HSE06 ΔSCF on r2SCAN geometries predicts that an O atom (neighbours Zn at 1.89 Å (which has 4 O), In at 2.06 Å (5 O), In at 2.16 Å (4 O), In at 2.45 Å (6 O); 2.31 Å from the defect) at an O vacancy holding one H (charge +1; as H on metal; the missing O was bonded to 3 In; nearest metals In at 2.1 Å, In at 2.3 Å, In at 2.4 Å, Zn at 3.1 Å and In at 3.8 Å) in amorphous In-Zn oxide (In:Zn = 5:1) (remark: not checked against measurements; a learned potential made the glass; without the cell's charged background, about 0.2 eV higher per unit of positive charge) has an O 1s BE shift vs. mean O BE of the defect-free film of 0.72 eV.
r2SCAN ΔSCF gives a complex of H at an interstitial site and Li substituting for Be in wurtzite beryllia (charge 0, atom: O with 1 H at 0.97 Å and 3 Be at 1.69 Å, 1.0 Å from the defect) (remark: such values missed their lab check) a ΔBE(O 1s) vs. defect-free bulk of 1.98 eV, an initial-state contribution to the O 1s core-level shift relative to the perfect crystal of 1.72 eV and a ΔE_B(O 1s) due to final-state effects (vs. the pristine host) of 0.26 eV.
r2SCAN ΔSCF predicts that a complex of La substituting for Al and Ge substituting for Al in alpha-aluminium oxide (space group R-3c) (charge -1, atom: O with 2 Al at 1.79 to 1.90 Å, 1 La at 2.13 Å and 1 Ge at 2.20 Å, 2.1 Å from the defect) (remark: such values missed their lab check) has a ΔBE(O 1s) vs. defect-free bulk of -1.66 eV, an initial-state contribution to the O 1s core-level shift relative to the perfect crystal of -1.07 eV and a ΔE_B(O 1s) due to final-state effects (vs. the pristine host) of -0.59 eV.
r2SCAN ΔSCF on HSE06 geometries predicts that an O atom (bonded to 1 Si at 1.64 Å and 2 Hf at 2.14 to 2.20 Å; 2.4 Å from the defect's centre; 0.6 Å into the amorphous SiO2 from the SiO2/HfO2 interface nearest the channel's upper face) at an O vacancy (charge 0; 1.5 Å into the amorphous HfO2 from the SiO2/HfO2 interface nearest the channel's upper face) in a stack of HfO2/SiO2 (IL)/Si(110) (remark: atoms' shifts narrowly missed their lab check; one small model of the interface) has an O 1s core-level shift relative to the mean binding energy inside the defect-free amorphous SiO2 on the channel's upper face of -0.25 eV.
HSE06 ΔSCF on r2SCAN geometries predicts that a complex of Ta substituting for Hf and Ba substituting for Hf in m-hafnium dioxide (charge -1, atom: O with 1 Ta at 1.93 Å, 1 Hf at 1.97 Å, 1 O at 2.32 Å and 1 Ba at 2.36 Å, 1.9 Å from the defect) (remark: such values missed their lab check) has an O 1s XPS chemical shift vs. the equivalent site in the defect-free crystal of -0.21 eV and an O 1s BE shift referenced to the mean over O sites in the pristine host of -0.46 eV.
r2SCAN ΔSCF predicts that a complex of a vacancy on the Ga sublattice and Hf substituting for Ga in monoclinic gallia (charge -2, on the Ga site with 4 O at 1.84 to 1.87 Å, atom: O with 2 Ga at 1.95 to 1.96 Å and 1 Hf at 2.04 Å, 2.0 Å from the defect) (remark: such values missed their lab check) has an O 1s XPS chemical shift vs. the equivalent site in the defect-free crystal of -1.17 eV, an O 1s BE shift referenced to the mean over O sites in the pristine host of -1.40 eV, an O 1s BE shift due to initial-state effects, relative to the same lattice site in the pristine bulk of -1.11 eV and a final-state relaxation contribution to the O 1s BE shift from the perfect-lattice value at the same site of -0.06 eV.
PBEsol ΔSCF on HSE06 geometries predicts that an O atom (bonded to 1 Zn at 2.06 Å and 3 Hf at 2.15 to 2.20 Å; 4.7 Å from the defect's centre; 2.6 Å into the amorphous HfO2 from the interface) at an O vacancy (charge +2; 5.8 Å into the amorphous HfO2 from the interface) in a stack of amorphous HfO2 film on amorphous InGa3Zn2O8 (remark: atoms' shifts narrowly missed their lab check; one small model of the interface) has an O 1s binding energy shift relative to the average inside the defect-free amorphous HfO2 of 0.94 eV, a ΔE_init(O 1s) relative to the mean binding energy inside defect-free a-HfO2 of 0.98 eV and a core-hole screening part of the oxygen 1s XPS peak shift from the mean position inside the defect-free amorphous HfO2 layer of -0.04 eV.
LAK ΔSCF on r2SCAN geometries predicts that an O atom (neighbours Ga at 2.04 Å (which has 5 O), In at 2.19 Å (4 O), In at 2.20 Å (4 O), In at 2.21 Å (5 O); 2.54 Å from the defect) at an O vacancy with one H 2.5 Å away (charge -1; as H on metal; the missing O was bonded to 4 In; the metals nearest to the vacant site are In at 1.9 Å, In at 2.0 Å, In at 2.0 Å, In at 2.4 Å and In at 3.7 Å) in a-InGaZnO (In:Ga:Zn = 4:1:1) (remark: not checked against measurements; a learned potential made the glass; the structure isn't a minimum in HSE06; it may ionize in a larger cell; metals trap two of the electrons, and in HSE06 such forms are almost never as stable as charge +1; includes a lasting rearrangement of the glass; without the cell's charged background, about 0.2 eV higher per unit of positive charge) has an O 1s BE shift vs. mean O BE of the defect-free film of 0.13 eV.
HSE06 ΔSCF on r2SCAN geometries gives a hydroxyl's O at interstitial H (charge -1; with two electrons trapped on metals) in a-InGaZnO (In:Ga:Zn = 1:1:4) (remark: a learned potential made the glass; without the cell's charged background, about 0.2 eV higher per unit of positive charge; most sites may ionize in a larger cell; some sites aren't minima in HSE06; some sites include a lasting rearrangement of the glass; most sites are probably less stable than at charge +1) a site-averaged O 1s CLS (26 sites, site BE minus mean O BE in the defect-free film) of 1.05 eV, a shift in O 1s core-electron binding energy (ΔCEBE) from the O average of the film without defects, minimum of 26 sites of 0.18 eV, a shift in O 1s core-electron binding energy (ΔCEBE) from the O average of the film without defects, maximum of 26 sites of 2.37 eV, an average O 1s BE shift for the 5 sites with 1 Ga and 2 Zn nearest neighbors (vs. the O mean in the defect-free film) of 1.35 eV, an average O 1s BE shift for the 3 sites with 1 In and 1 Zn nearest neighbors (vs. the O mean in the defect-free film) of 0.65 eV and an average O 1s BE shift for the 4 sites with 1 In and 2 Zn nearest neighbors (vs. the O mean in the defect-free film) of 0.68 eV.
RPBE ΔSCF on r2SCAN+rVV10 geometries predicts that an O atom (in C12H27HfO3; bonded to C and Hf; one of 3 alike) of reacted Hf(OtBu)4 (split into C12H27HfO3 (on O) and C4H9O (on Mo)) on O-covered Mo(110) (0.50 ML, threefold sites, 2×1) (coverage 0.55 per nm²) (remark: not checked against measurements; other products may be lower) has a core-level O 1s binding-energy shift (relative to O bonded to C and Hf in gaseous Hf(OtBu)4, after adding the adsorbate-free surface's work function) of -0.33 eV.
HSE06 ΔSCF on r2SCAN geometries predicts that an O atom (neighbours Ga at 1.93 Å (which has 4 O), Ga at 1.96 Å (4 O), Ga at 2.00 Å (5 O); 1.98 Å from the defect) at an O vacancy (charge +2; the missing O was bonded to 3 Ga; nearest metals Ga at 1.8 Å, Ga at 2.0 Å, Ga at 2.3 Å, Ga at 2.5 Å and Ga at 3.2 Å) in amorphous In-Ga oxide (In:Ga = 1:5) (remark: not checked against measurements; a learned potential made the glass; includes a lasting rearrangement of the glass; without the cell's charged background, about 0.2 eV higher per unit of positive charge) has an O 1s BE shift vs. mean O BE of the defect-free film of 0.41 eV.
HSE06 ΔSCF on r2SCAN geometries predicts that an O atom (of a hydroxyl; neighbours In at 2.19 Å (which has 5 O), In at 2.31 Å (6 O), In at 2.47 Å (5 O); H at 0.974 Å; 0.97 Å from the defect) at interstitial H (charge +1; as a hydroxyl; nearest metals In at 2.6 Å, In at 2.7 Å, In at 3.1 Å, In at 3.3 Å and In at 3.4 Å) in amorphous In2O3 (remark: a learned potential made the glass; includes a lasting rearrangement of the glass; without the cell's charged background, about 0.2 eV higher per unit of positive charge) has an O 1s BE shift vs. mean O BE of the defect-free film of 1.19 eV.
HSE06 ΔSCF on r2SCAN geometries gives a complex of H at an interstitial site and Zn substituting for Cu in cuprite (dicopper oxide) (charge 0, atom: O with 3 Cu at 1.82 to 1.92 Å and 1 Zn at 1.95 Å, 1.9 Å from the defect) (remark: such values missed their lab check) a ΔBE(O 1s) vs. defect-free bulk of -0.43 eV.
r2SCAN ΔSCF predicts that an O atom (neighbours Zn at 1.94 Å (which has 5 O), Zn at 1.97 Å (4 O), Zn at 1.97 Å (5 O), Zn at 2.02 Å (4 O); 2.39 Å from the defect) at interstitial H (charge -1; as H on metal; nearest metals Zn at 1.7 Å, Zn at 1.7 Å, Zn at 2.6 Å, Zn at 2.7 Å and Zn at 2.9 Å) in non-crystalline In-Zn oxide of metal composition In:Zn = 1:2 (remark: not checked against measurements; a learned potential made the glass; usually not the lowest form at this charge; includes a lasting rearrangement of the glass; without the cell's charged background, about 0.2 eV higher per unit of positive charge) has an O 1s BE shift vs. mean O BE of the defect-free film of -0.51 eV.
r2SCAN ΔSCF predicts that an O atom (neighbours Ga at 1.99 Å (which has 5 O), Zn at 2.00 Å (6 O), Zn at 2.04 Å (4 O), Ga at 2.05 Å (5 O)) in non-crystalline Ga-Zn oxide of metal composition Ga:Zn = 1:1 (defect-free, quenched sample 4) (remark: not checked against measurements; a learned potential made the glass) has an O 1s BE shift vs. mean O BE of the defect-free film of -1.04 eV.
HSE06 ΔSCF predicts that an O atom (bonded to 4 Hf at 2.10 to 2.17 Å; 3.4 Å from the defect's centre; 5.7 Å into the amorphous HfO2 from the interface) at interstitial H (charge +1; 5.6 Å into the amorphous HfO2 from the interface) in a stack of amorphous HfO2 on amorphous In3GaZn2O8 (remark: atoms' shifts narrowly missed their lab check; one small model of the interface) has an O 1s core-level shift (CLS) referenced to the same atom in the defect-free cell of 0.39 eV.
r2SCAN ΔSCF predicts that an O atom (neighbours Zn at 1.88 Å (which has 4 O), Ga at 1.89 Å (5 O), Ga at 1.96 Å (5 O); 2.8 Å from the defect) at interstitial H (charge -1; as H on metal; nearest metals Zn at 1.6 Å, In at 1.9 Å, Zn at 2.5 Å, Ga at 3.5 Å and Ga at 3.5 Å) in amorphous InGaZnO4 (remark: not checked against measurements; a learned potential made the glass; usually not the lowest form at this charge; without the cell's charged background, about 0.2 eV higher per unit of positive charge) has an O 1s BE shift vs. mean O BE of the defect-free film of -0.37 eV.
HSE06 ΔSCF on HSE06+D3(BJ) geometries predicts that an O atom (bonded to 3 Hf at 2.01 to 2.28 Å; 2.4 Å from the defect's centre; 3.7 Å into the amorphous HfO2 from the interface) at an O vacancy (charge +2; 2.1 Å into the amorphous HfO2 from the interface) in a stack of amorphous HfO2 film on a monolayer of WS2 (remark: atoms' shifts narrowly missed their lab check; one small model of the interface; includes a wider rearrangement of the stack) has an O 1s core-level shift (CLS) referenced to the same atom in the defect-free cell of 0.80 eV.
HSE06 ΔSCF predicts that an O atom (bonded to 1 O at 1.48 Å and 2 In at 2.07 to 2.44 Å; 2.8 Å from the defect's centre; 5.8 Å into the amorphous InGa3Zn2O8 from the other interface) at interstitial O (charge 0; 6.4 Å into the amorphous InGa3Zn2O8 from the interface) in a stack of amorphous Al2O3 film on amorphous InGa3Zn2O8 (remark: atoms' shifts narrowly missed their lab check; one small model of the interface; includes a wider rearrangement of the stack; atoms move off their sites) has an O 1s core-level shift (CLS) referenced to the same atom in the defect-free cell of 1.55 eV.
PBEsol ΔSCF on HSE06 geometries predicts that an O atom (bonded to 1 Al at 1.76 Å, 1 Ga at 1.81 Å and 1 Zn at 2.04 Å; 4.7 Å from the defect's centre; 0.1 Å into the amorphous InGaZnO4 from the interface) at an O vacancy (charge 0; 0.2 Å into the amorphous InGaZnO4 from the interface) in a stack of amorphous Al2O3 film on amorphous InGaZnO4 (remark: atoms' shifts narrowly missed their lab check; one small model of the interface) has an O 1s binding energy shift relative to the average inside the defect-free amorphous InGaZnO4 of 0.39 eV, a ΔE_init(O 1s) relative to the mean binding energy inside defect-free a-InGaZnO4 of -0.37 eV and a core-hole screening part of the oxygen 1s XPS peak shift from the mean position inside the defect-free amorphous InGaZnO4 layer of 0.76 eV.
LAK ΔSCF on r2SCAN geometries predicts that an O atom (of a hydroxyl; neighbours In at 2.25 Å (which has 6 O), In at 2.27 Å (6 O), In at 2.28 Å (6 O); H at 0.983 Å; 0.98 Å from the defect) at interstitial H (charge +1; as a hydroxyl; nearest metals In at 2.8 Å, In at 2.9 Å, In at 2.9 Å, In at 3.0 Å and In at 3.0 Å) in a-InGaZnO (In:Ga:Zn = 10:1:1) (remark: a learned potential made the glass; includes a lasting rearrangement of the glass; without the cell's charged background, about 0.2 eV higher per unit of positive charge) has an O 1s BE shift vs. mean O BE of the defect-free film of 1.36 eV.
PBEsol ΔSCF on r2SCAN geometries predicts that a complex of Sb substituting for Ge and F substituting for O in tetragonal germanium oxide (charge 0, atom: O with 2 Ge at 1.82 to 1.86 Å and 1 Sb at 2.05 Å, 2.1 Å from the defect) (remark: such values missed their lab check) has a ΔBE(O 1s) vs. defect-free bulk of -0.57 eV.
LAK ΔSCF on r2SCAN geometries predicts that an O atom (neighbours Ga at 1.79 Å (which has 4 O), Ga at 1.88 Å (4 O), Zn at 1.94 Å (4 O)) in non-crystalline Ga-Zn oxide of metal composition Ga:Zn = 2:1 (defect-free, quenched sample 8) (remark: not checked against measurements; a learned potential made the glass) has an O 1s BE shift vs. mean O BE of the defect-free film of -0.05 eV.
PBEsol ΔSCF on HSE06 geometries gives an O atom (bonded to 3 Si at 1.74 to 1.96 Å; 4.2 Å from the defect's centre; 1.8 Å into the amorphous SiO2 from the interface) at an O vacancy (charge +2; 5.1 Å into the amorphous SiO2 from the interface) in a stack of SiO2/Si3N4 interface (remark: atoms' shifts narrowly missed their lab check; one small model of the interface; a final state kept from drawing electrons into an empty level) an O 1s binding energy shift relative to the average inside the defect-free amorphous SiO2 of 2.61 eV, a ΔE_init(O 1s) relative to the mean binding energy inside defect-free a-SiO2 of 3.22 eV and a core-hole screening part of the oxygen 1s XPS peak shift from the mean position inside the defect-free amorphous SiO2 layer of -0.61 eV.
r2SCAN ΔSCF on HSE06 geometries predicts that an O atom (bonded to 3 Si at 1.77 to 1.88 Å; 2.2 Å from the defect's centre; 2.6 Å into the amorphous SiO2 from the interface) at an O vacancy (charge +2; 4.6 Å into the amorphous SiO2 from the interface) in a stack of interface model of monoclinic HfO2(001) on a-SiO2 (remark: atoms' shifts narrowly missed their lab check; one small model of the interface) has an O 1s core-level shift (CLS) referenced to the same atom in the defect-free cell of 3.09 eV.
HSE06 ΔSCF on r2SCAN geometries predicts that an O atom (neighbours Ga at 1.95 Å (which has 5 O), Ga at 1.99 Å (6 O), In at 2.13 Å (6 O), Ga at 2.34 Å (5 O); 2.4 Å from the defect) at interstitial H (charge -1; as H on metal; nearest metals Ga at 1.7 Å, Ga at 1.9 Å, In at 3.3 Å, Ga at 3.4 Å and Ga at 3.4 Å) in non-crystalline In-Ga oxide of metal composition In:Ga = 1:2 (remark: not checked against measurements; a learned potential made the glass; usually not the lowest form at this charge; without the cell's charged background, about 0.2 eV higher per unit of positive charge) has an O 1s BE shift vs. mean O BE of the defect-free film of -0.93 eV.
PBEsol ΔSCF on r2SCAN geometries predicts that an O atom (bonded to 1 W at 2.03 Å and 2 Zr at 2.12 to 2.15 Å; 3.1 Å from the defect's centre; 2.2 Å into the orthorhombic Hf0.5Zr0.5O2 from the electrode's outer plane that the polarization points towards) at N on O's site (in the electrode's outer plane that the polarization points towards) in a stack of orthorhombic Hf0.5Zr0.5O2 MIM structure (W(001) electrodes, O excess of 6.0 atoms/nm²) (remark: atoms' shifts narrowly missed their lab check; one small model of the interface; the stack has a lower, rebuilt form; includes a wider rearrangement of the stack; atoms move off their sites; the shift's zero is unsure by a few tenths of an eV) has a ΔE_B(O 1s) relative to the mean defect-free o-Hf0.5Zr0.5O2 line at 3–5.5 Å from the metal of -0.03 eV, an initial-state part of the O 1s shift (relative to the mean line 3 to 5.5 Å from the metal in the orthorhombic Hf0.5Zr0.5O2 without the defect) of 0.61 eV and a final-state (screening) part of the O 1s shift (relative to the mean line 3 to 5.5 Å from the metal in the orthorhombic Hf0.5Zr0.5O2 without the defect) of -0.64 eV.
PBEsol ΔSCF on r2SCAN+rVV10 geometries gives an O atom (in C4H10O2Sb; bonded to C and Sb) of the adsorbed product of the step O-H* + Sb(OEt)3 → O-Sb(OEt)2* + EtOH on α-cristobalite SiO2(101) surface with 4.9 single silanol groups per nm² (coverage 0.61 per nm²) (remark: not checked against measurements; the product may have lower forms; less sure, as electrons probably drifted into a level that the hole pulls down) a core-level O 1s binding-energy shift (relative to O bonded to C and Sb in gaseous Sb(OEt)3) of -0.12 eV.
r2SCAN ΔSCF gives a complex of Hf substituting for La and Hf substituting for La in hexagonal lanthanum(III) oxide (charge +2, on the O site with 4 La at 2.37 to 2.45 Å, atom: O with 2 Hf at 2.22 Å, 4 La at 2.66 to 3.25 Å and 3 O at 2.83 to 2.87 Å, 2.2 Å from the defect) (remark: such values missed their lab check) an O 1s XPS chemical shift vs. the equivalent site in the defect-free crystal of 0.96 eV, an O 1s BE shift referenced to the mean over O sites in the pristine host of 0.70 eV, an O 1s BE shift due to initial-state effects, relative to the same lattice site in the pristine bulk of 0.72 eV and a final-state relaxation contribution to the O 1s BE shift from the perfect-lattice value at the same site of 0.24 eV.
HSE06 ΔSCF gives an O atom (bonded to 2 Si at 1.60 to 1.64 Å with an angle of 143°; 5.0 Å from the defect's centre; 1.1 Å into the amorphous SiO2 from the Si0.75Ge0.25/SiO2 interface at the channel's upper face) at a Si vacancy with added 3 H (charge -1; 3.2 Å into the Si0.75Ge0.25 from the Si0.75Ge0.25/SiO2 interface at the channel's upper face) in a stack of HfO2/SiO2/Si0.75Ge0.25(001) (channel strained to Si) (remark: atoms' shifts narrowly missed their lab check; one small model of the interface; the alloy is an ordered stand-in) an O 1s core-level shift relative to the mean binding energy inside the defect-free amorphous SiO2 on the channel's upper face of -0.77 eV.
HSE06 ΔSCF predicts that an O atom (bonded to 1 H at 0.97 Å, 1 Si at 1.69 Å and 1 Zr at 2.21 Å; bonded to the added H; 0.6 Å into the amorphous SiO2 from the SiO2/Hf0.5Zr0.5O2 interface nearest the channel's lower face) at interstitial H (charge +1; 1.2 Å into the amorphous SiO2 from the SiO2/Hf0.5Zr0.5O2 interface nearest the channel's lower face) in a stack of Hf0.5Zr0.5O2/SiO2 (IL)/Si(001) (remark: atoms' shifts narrowly missed their lab check; one small model of the interface) has an O 1s core-level shift relative to the mean binding energy inside the defect-free amorphous SiO2 on the channel's upper face of 1.96 eV.
PBEsol ΔSCF on HSE06 geometries gives an O atom (bonded to 1 Si at 1.59 Å and 1 Hf at 2.03 Å with an angle of 119°; 2.6 Å from the defect's centre; 1.1 Å into the amorphous SiO2 from the interface) at an O vacancy with added N (charge +1; 0.6 Å into the orthorhombic Hf0.5Zr0.5O2 from the interface) in a stack of orthorhombic Hf0.5Zr0.5O2(100) on amorphous SiO2 (remark: atoms' shifts narrowly missed their lab check; one small model of the interface; the alloy is an ordered stand-in; includes a wider rearrangement of the stack) an O 1s core-level shift (CLS) referenced to the same atom in the defect-free cell of 0.24 eV, an initial-state component of the O 1s CLS vs. the same atom in the defect-free cell of 0.26 eV and an O 1s chemical shift due to final-state effects, relative to the same atom in the defect-free system of -0.02 eV.